DFT results

We ran DFT (r2SCAN) on SrPdAs (P63/mmc, no. 194) and found that its phonon-limited resistivity at 300 K is 31.0 μΩ cm.